| crystal | space group | theory | remark | formation energy [eV/atom] |
|---|---|---|---|---|
| tetragonal Ni4Co | No. 139 | HSE06 | doubtful: it includes the strain energy of another functional's geometry | -0.04 |
| rhombohedral ordered Li0.5K0.5PbCl3 | No. 146 | MS1 | doubtful: it includes the strain energy of another functional's geometry | -1.46 |
| rhombohedral Co3CuRu3 | No. 160 | r2SCAN | doubtful | 0.21 |
| tetragonal In2Cu2NiAuZr2 | No. 115 | PET-OMat-S (machine-learned potential) | - | -0.36 |
| tetragonal YLaBa8C10 | No. 75 | PBEsol | - | 1.19 |
| monoclinic Sc6O3N2 | No. 12 | SevenNet-l3i5 (machine-learned potential) | - | -2.39 |
| cubic IrGe2 | No. 225 | HSE06 | - | -0.31 |
| tetragonal Pb2Ag2Y | No. 139 | r2SCAN | - | -0.13 |